First-principles data

According to LAK on r2SCAN geometries, a Zn atom (bonded to 5 O at 2.03 to 2.18 Å) in amorphous InGaZnO4 (cooled at 3 K/ps) (defect-free, quenched sample 8) (remark: such values missed their lab check; a learned potential made the glass) has a ⁶⁷Zn NMR quadrupolar coupling parameter C_Q of 23.0 MHz.